crystal, theory, E − E_initial [eV]
"Si: the Si(001) surface with 2 F added, structure ab379c", PBEsol, -0.08